Calculated properties

rSCAN predicts that trigonal NiCuAl3 (space group P3m1) (at 10 GPa) has a DOS near E_F (about ±0.2 eV) of 0.180 states/eV per atom. GGA-PBEsol gives tetragonal HfZr2N3 (space group I4/mmm) (-2% biaxial strain in the (100) plane) a DOS near E_F (about ±0.2 eV) of 0.296 states/eV per atom, an E_strain of 16.56 meV/atom and a mean in-plane stress (negative in compression) of -11.65 GPa. DFT-LDA gives trigonal VPtS4 (space group P-3m1) (on the lattice of SnPtS4) a DOS near E_F (about ±0.2 eV) of 0.576 states/eV per atom, a DOS spin polarization near E_F of 78.83 % and a maximum atom-resolved spin moment of 1.179 μ_B. r²SCAN gives orthorhombic TiMo (space group Cmmm) a DOS near E_F (about ±0.2 eV) of 1.117 states/eV per atom and a mean Fermi velocity ⟨v_F⟩ of 4.634 10⁵ m/s. GGA-PBE gives rhombohedral TiBiFe2O6 (space group R3) (-2.25% uniaxial strain along [0001]) (remark: not the ground state) a DOS near E_F (about ±0.2 eV) of 0.553 states/eV per atom, a DOS spin polarization near E_F of -99.96 % and a maximum atom-resolved spin moment of 3.470 μ_B. PW91 gives hexagonal Nb4C2PS (space group P-6m2) (-2.4% biaxial strain in the (0001) plane) a DOS near E_F (about ±0.2 eV) of 0.418 states/eV per atom. WC gives CoNiGeSi (space group Pmm2) (-1.2% biaxial strain in the (010) plane) a DOS near E_F (about ±0.2 eV) of 0.515 states/eV per atom and a mean Fermi velocity ⟨v_F⟩ of 3.160 10⁵ m/s. DFT-LDA predicts that rhombohedral VNbCP (space group R3m) has a DOS near E_F (about ±0.2 eV) of 0.570 states/eV per atom and a mean Fermi velocity ⟨v_F⟩ of 3.526 10⁵ m/s.